DFT results

Crystal	Symmetry	System	Method	Remark	Log10 of the solubility in B atoms per host atom (100 °C)	Log10 of the solubility in B atoms per host atom (400 °C)	Log10 of the solubility in B atoms per host atom (800 °C)
cubic tungsten (W)	Pm-3n, #223	B at a vacancy trap site, the lowest of the inequivalent W sites, vacancies in equilibrium, under 1 bar each of B2H6 and H2, if no compound forms	RPBE on rescaled r²SCAN geometries	not checked against measurements	-23.9	-10.5	-4.1